Task: estimate the PET-MAD (a learned potential) result for an atomic jump of silicon along Si(III)–O–Si(IV) at the interface of Si(001) with SiO2 (model B, crossing 1, Si–O–Si angle of 123°, strain of -3.0%).
Answer: site energy difference (final site minus initial site) -0.00977 eV and hopping barrier 0.833 eV

Task: estimate the LDA (CP2K, on a learned potential's structure) result for a (11-23) grain boundary in Ru with S for its tight atom.
Answer: area-specific resistance (ASR) 0.8977 fΩ m²

Q: What does DFT (r2SCAN) give for a Σ = 7 (123) CSL boundary in rhodium with H in interstice 1, S in interstice 3, the loose-site Rh atom replaced by H and the tight-site Rh atom replaced by P?
A: The segregation energy normalized by the number of defects is -0.93 eV, the grain boundary energy is -0.833 J/m2, the excess volume is 1.41 angstrom and the area-specific resistance (ASR) is 0.8098 fΩ m².

Q: What does OrbMol (a learned potential, on PBE0 structures) give for Al(CH3) insertion into H3Si-Cl?
A: The prereactive complex binding energy is 12.03 kJ mol⁻¹ and the energy of reaction is -181.59 kJ mol⁻¹.

Q: What does r²SCAN (VASP) give for oxygen on Cu(111)?
A: The O chemisorption energy at 1/4 ML is -1.73 eV, the O adsorption energy (θ = 1/4 → 1/2 ML) is -0.337 eV, the oxygen adsorption energy for the coverage step from 1/2 to 1 ML is 1.12 eV, the Δφ(θ = 1/4 ML) is 0.89 eV and the O–surface stretching frequency at 1/4 ML is 477 cm⁻¹.

Q: What does PET-MAD (a learned potential, unrelaxed) give for the amorphous Ti0.62Si0.38 contact to Si with Sn substituted for Si at film site 6 (neighbours: 9 Ti, sample 2)?
A: The segregation energy E_seg from the bulk is 0.13 eV.

Task: estimate the LDA (Quantum ESPRESSO, on a learned potential's structure, mesh ang: 40) result for a (11-22) grain boundary in Ru with C in hole 1.
Answer: segregation energy normalized by the number of defects -1.06 eV

Task: estimate the PET-OMATPES (a learned potential) result for Co Σ5(310) GB model 2 with B_i at site 1 and S_i at site 2.
Answer: segregation energy normalized by the number of defects -1.53 eV, grain boundary energy -0.732 J/m2 and excess volume 0.962 angstrom

Q: What does kinetic Monte Carlo on PET-MAD (a learned potential) give for O/Ag(111) (100 L O2 at 300 K)?
A: The oxygen coverage is 0.22 ML.

Task: estimate the r²SCAN (our DFT code, unrelaxed) result for a-Ti0.50Si0.50/Si (contact sample 19, dopant: Se_Si, plane 2, site 1, NN: 4 Si).
Answer: segregation energy E_seg from the bulk -1.43 eV and electron barrier height shift -0.375 eV

Q: What does PET-MAD (a learned potential) give for a Σ9(114) grain boundary in Cu with S in hole 1 and its roomy atom taken out?
A: The segregation energy normalized by the number of defects is -0.552 eV and the excess volume is 0.825 angstrom.

Q: What does the mean of r²SCAN and BEEF-vdW give for O on Rh(111) under +0.6% strain?
A: The O chemisorption energy at 1/4 ML is -1.95 eV, the O adsorption energy (θ = 1/4 → 1/2 ML) is -1.59 eV, the oxygen adsorption energy for the coverage step from 1/2 to 1 ML is -0.759 eV, the Δφ(θ = 1/4 ML) is 0.58 eV, the O–surface stretching frequency at 1/4 ML is 458 cm⁻¹ and the energy change on swapping the surface and subsurface layers under oxygen is 0.00 eV per atom.

Q: What does a tunnelling model on r²SCAN (VASP, relaxed) give for C substituting for Si in the amorphous Ti0.50(Si,Ge)0.50 contact film on Si0.5Ge0.5 (site 7 with 7 Ti, 2 Ge and 1 Si neighbors, wide sample 3)?
A: The log base 10 of the area-specific contact resistance in Ω cm² is -8.96.

Q: What does CCSD(T) at the basis limit give for the insertion of Al(CH3) into H3Si-SiH3?
A: The ΔE‡_ins is 86.47 kJ mol⁻¹, the energy of reaction is -110.28 kJ mol⁻¹ and the singlet-to-triplet excitation energy of the inserting species is 205.22 kJ mol⁻¹.

Q: What does PET-MAD (a learned potential) give for a Σ19 grain boundary on the (331) plane of iridium with sulfur in interstitial hole 1?
A: The segregation energy normalized by the number of defects is -2.37 eV and the excess volume is 1.05 angstrom.

Task: estimate the r²SCAN (our DFT code, relaxing) result for Cu Σ11(113) with Si_Cu at the tight GB site.
Answer: segregation energy normalized by the number of defects 0.239 eV, grain boundary energy 0.722 J/m2, excess volume 1.25 angstrom and area-specific resistance (ASR) 0.3813 fΩ m²